DFT results

Crystal, Symmetry, Case, Method, Remark, Result
low quartz (O2Si), -, "C-Cu pair (C_O–Cu_i), total spin moment of 1 μB in the -2 charge state and 0 μB in the -3 charge state, with a metastable structure in the -3 charge state", HISS, one charge is never the lowest (negative U); an unsure charge correction; such values missed their lab check, "vertical defect-to-conduction-band transition energy, initial charge -3 2.68 eV; vertical transition energy for radiative hole capture, initial charge state -3 6.29 eV"
outward hopping of atomic nitrogen at the Si-terminated C54-type TiSi2(111) surface, -, "axes a < b < c, 1.5 N atoms/nm², from its most stable site 2.15 to 4.3 Å deep to that up to 2.15 Å deep", BEEF-vdW on rescaled rev-vdW-DF2 geometries, "not checked against measurements; the clean surface is partly reconstructed; not the effective barrier, as the route passes a lower minimum that would trap the atom", "transition-state energy relative to the initial state, excluding zero-point energy 0.51 eV"
amorphous 3:1:1 indium-gallium-zinc oxide, -, "O atom (bonded to 1 In, 1 Ga and 1 Zn; 3.85 Å from the defect) at an O vacancy (charge 0; the missing O was bonded to 4 In; nearest metals In at 1.8 Å, In at 1.9 Å, In at 2.3 Å, In at 2.8 Å and Zn at 3.8 Å)", DFT (r2SCAN), not checked against measurements; a learned potential made the glass; the structure isn't a minimum in HSE06; includes a lasting rearrangement of the glass; with the core hole its sign may differ, "O 1s binding energy shift in the initial-state approximation, relative to the O mean in the pristine film -0.56 eV; O 1s BE shift (initial state only, same atom, defective minus pristine) -0.36 eV"
amorphous In-Ga-Zn oxide (In:Ga:Zn = 1:1:2), -, "Zn atom (bonded to 4 O; 3.56 Å from the defect) at an O vacancy holding two H (charge +2; as one H on metal and a hydroxyl; the missing O was bonded to 1 In, 1 Ga and 2 Zn; nearest metals Zn at 2.0 Å, Zn at 2.0 Å, In at 2.2 Å, Ga at 2.4 Å and Zn at 3.4 Å)", LAK on r²SCAN geometries, such values missed their lab check; a learned potential made the glass, ⁶⁷Zn quadrupolar coupling constant C_Q 14.7 MHz
"silicon dangling bond backed by one germanium, one oxygen and one silicon atom near the interface of HfO2/SiO2 on Si0.5Ge0.5(001) strained to the silicon lattice", -, "0.7 Å into the Si0.5Ge0.5 from interface 1, the upper (001) face of Si0.5Ge0.5 against SiO2, total charge 0, reaction: Si• + H2O → Si-OH + H", r²SCAN+rVV10, "one path at one site in one model; the released atom ends up bonded, not free; r2SCAN's zero-point terms may not suit the hybrids; not checked against measurements", saddle-point energy relative to the neutral dangling bond and H2O at infinite separation 0.08 eV
missing O atom near the interface of a HfO2 film on GaN(0001), -, "2.1 Å from the N-face GaN (000-1) interface (interface 2) into the amorphous HfO2, bonded to 3 Hf, EF at the GaN VBM, O2-molecule reservoir", DFT (r2SCAN), one site in one model; a lower structure may be missing; not checked against measurements, "formation energy, charge state +2 2.48 eV"
the reaction CH3CHCHNCH3* → CH3CCHNCH3* + H* on Al/Cu-terminated θ-CuAl2(101), -, -, harmonic transition-state theory on optB88-vdW//rev-vdW-DF2, the same calculation in rev-vdW-DF2 missed its lab check on barriers, log10 of the rate constant of the forward reaction in s⁻¹ at 200 °C 3.6; log10 of the rate constant of the forward reaction in s⁻¹ at 300 °C 5.2; log10 of the rate constant of the forward reaction in s⁻¹ at 400 °C 6.4
polar orthorhombic HfO2, "Pca21, orthorhombic", "C-Mg pair (C_O–Mg_Hf), charge +1, spin 1/2, on the O site with 3 Hf at a mean 2.10 Å, about C1 symmetry, nucleus: O with 1 C at 1.39 Å, 1 Mg at 2.13 Å and 2 Hf at 2.29 to 2.64 Å, 1.39 Å from the atom with the most spin", hybrid DFT (HSE06), the electron may be partly the host's own, ¹⁷O hyperfine coupling (Axx + Ayy + Azz)/3 -18.9 MHz; anisotropic part b of the ¹⁷O hyperfine interaction (A∥ = a_iso + 2b) -20.3 MHz; e²qQ/h for ¹⁷O -7.51 MHz; asymmetry of the EFG tensor 0.26; spin density integrated over the atom's Voronoi cell 0.113 electrons; s-orbital spin population in the atom's PAW sphere 0.003 electrons
clean GaAs(111)B(2×2) slab, -, "reaction SiH4(g) → SiH3* + H* (dissociative adsorption) at two atoms of one trimer (bare As and bare As), surface supercell of 1.66 nm²", rev-vdW-DF2//r²SCAN+rVV10, r2SCAN+rVV10 missed its lab check on barriers; a lower path may exist; other bonds change too, "Ea,rev 0.45 eV"
"NF3 adsorbed on hydroxylated wurtzite ZnO(0001), with 5.6 bridging OH per nm²", -, "coverage 0.92 per nm², reacted: split into NO (with O from the surface, on O) and 3 × F (on Zn), 3 F-N bonds opened", RPBE-D3//r²SCAN+rVV10, not checked against measurements; the slab has an unscreened polarization field; other products may be lower, "ΔE_ads, reactive, from the gas phase (exothermic < 0) -5.76 eV"
"NH2/NH-terminated β-Si3N4(0001) (6.0 NH2 nm⁻², 6.0 NH nm⁻²)", -, "band of the antisymmetric N-H stretch of hydrogen-bonded NH2 bonded to Si (one mode per cell) at the reacting site after the step N-H* + Si(nPr)(OMe)3 → N-Si(nPr)(OMe)2* + MeOH, simulation cell of 1.5 nm²", r²SCAN+rVV10, such values missed their lab check in r2SCAN+rVV10; the product may have lower forms, harmonic frequency 3584 cm⁻¹; harmonic frequency with H replaced by D 2640 cm⁻¹
bare silicon (100) with p(2×2) dimer buckling, -, "one impact of a neutral 50 eV Ar atom, incident at 55° from the normal, on a line that passes 1.52 Å from Si 0.7 Å below the top and 1.34 Å from Si 1.4 Å below the top, slab at 0 K, depths below the host's highest atom, negative above it", r²SCAN molecular dynamics, "one trajectory, not a mean", potential energy change at 290.8 fs 14.54 eV; potential energy change at 332.8 fs 14.16 eV
amorphous 1:4:1 indium-gallium-zinc oxide, -, "O atom (bonded to 1 In, 1 Ga and 1 Zn; 3.89 Å from the defect) at an O vacancy (charge +2; the missing O was bonded to 1 In and 2 Ga; nearest metals Ga at 2.1 Å, In at 2.1 Å, Ga at 2.6 Å, Ga at 3.0 Å and In at 3.5 Å)", LAK on r²SCAN geometries, such values missed their lab check; a learned potential made the glass, ¹⁷O QCC (C_Q) 4.67 MHz
AlN, -, "B-Li pair (B_Al–Li_Al), charge 0, spin 1, about C1 symmetry, nucleus: N with 3 Al at 1.89 to 1.90 Å and 1 Li at 2.27 Å, 3.46 Å from the atom with the most spin", r²SCAN on HSE06 geometries, in a test radical the isotropic part was over 25% off the all-electron value, a_iso(¹⁴N) 19.5 MHz; ¹⁴N dipolar HFCC A_dip (A∥ = A_iso + 2A_dip) 15.5 MHz
cubic O3Y2, -, "Sb substitutional on Y (Sb_Y), yttrium site having 6 oxygen neighbours, mean distance 2.28 Å, excess of spin-up over spin-down worth 1 μB at charge +1 and 0 μB at charge 0", HISS, one charge is never the lowest (negative U); such values missed their lab check, FWHM at 0 K of the luminescence from electron capture by a centre of charge +1 0.61 eV
amorphous phase of In2O3, -, "reaction In-O + NH3 → In-NH2 + H-O of one molecule with one In-O bond, attack at the In of one InO6 unit, on a typical 2.16 Å bond whose leaving O is shared by 4 In at 100°, 110° and 127° to it", PBE0-D3(BJ) on r²SCAN+rVV10 geometries, "barely checked against measurements; a learned potential made the glass; other bonds change too; probably about 0.2 eV too low, to judge by coupled cluster on molecules; the search is unsure in glasses with a metal", barrier height ΔE‡ relative to the infinitely separated molecule and glass 2.31 eV